DFT results

compound	symmetry	case	method	remark	electron effective mass [m_e]	lab value
Al3SbAs2	P3m1, No. 156	(0001) in-plane biaxial strain of -1.5%	GLLB-SC	-	0.34	-
GaAl2N3	C222	-	r²SCAN	-	0.30	-
natrite (Na2CO3)	-	-	PBE	-	0.61	-
MgSnGe2N4	Cm, No. 8	-	PBEsol	-	0.56	-
ordered Ge0.25Si0.75O2	C2/m, No. 12	-	PBEsol	-	0.44	-
tetragonal K2SnCl6	P4/mnc	-3% uniaxial strain along [001]	rSCAN	-	0.58	-
cubic PbZrO3	Pm-3m	-	PBEsol	-	0.27	-
GaAlS3	Cc, No. 9	(001) in-plane biaxial strain of -1.5%	r²SCAN	-	0.37	-
Pb2HfTiO6	P4/mmm	-	PBE	doubtful: the result may have an error that comes from the set-up or the analysis	0.26	-
YScAlN3	P3m1	-	mBJ	-	0.39	-
CdS	P63mc, No. 186	-	PW91	-	0.12	CdS (phase not stated): electron mass 0.21 m_e (averaged effective mass)
CaSb2O6	P-31m, No. 162	using the PbSb2O6 cell parameters	PBEsol	-	0.39	-
BaNiF4	Cmc21	-0.75% uniaxial strain along [100]	vdW-DF	doubtful	1.82	-
ordered Mg0.4Zn0.6O	R3m, No. 160	-	vdW-DF-cx	-	0.22	-
chalcopyrite-type ZnGeP2	-	(001) in-plane biaxial strain of -2%	r²SCAN	-	0.34	-
ordered Ge0.25Si0.75	R3m, No. 160	[0001] axis strained uniaxially by +1.2%	GFN1-xTB (tight binding)	doubtful: the gap is so narrow that the bands may be inverted	0.31	-
ordered Cd0.2Zn0.8S	R3m, No. 160	using the CdZn4Se5 cell parameters	PBEsol	-	0.13	-
CuSbC2O6	R-3, No. 148	-	PBEsol	doubtful	1.66	-
ordered CuGa0.5Al0.5O2	P-3m1, No. 164	-	LDA+U	-	0.51	-
alpha-GaAsO4	P3121	+1.5% biaxial strain in the (11-20) plane	PBE	-	0.45	-
Sr2GaVO6	Fm-3m	-	WC	-	1.52	-
ordered W0.5Mo0.5SSe	P3m1, No. 156	(0001) in-plane biaxial strain of -0.75%	optB86b-vdW	-	0.51	-
LaBiAl2O6	R32, No. 155	-	WC	-	0.30	-
Ge3N4	P31c, No. 159	+2% (10-10) biaxial strain, out-of-plane dimension fixed	PBEsol	-	0.23	-